| Crystal | Symmetry | System | Theory | Result |
|---|---|---|---|---|
| ordered Ba0.5Ca0.5PtGa | P-3m1 | - | OFR2 | density of states within about 0.4 eV of the Fermi level 0.583 states/eV per atom |
| ScFe4Si2 | P42/mnm | neutral Fe-on-Si antisite, 28-atom cell | HSE | density of states within about 0.4 eV of the Fermi level 0.412 states/eV per atom; spin polarisation near the Fermi level -17.04 %; net spin moment of the cell 42.16 μB; largest spin moment on one atom 2.838 μB |
| Zr4NbAu3 | P4/mmm | - | GGA-PBEsol | density of states within about 0.4 eV of the Fermi level 1.100 states/eV per atom |
| VNbMo2O10 | P4mm | - | HSE | density of states within about 0.4 eV of the Fermi level 0.118 states/eV per atom; largest spin moment on one atom 0.726 μB |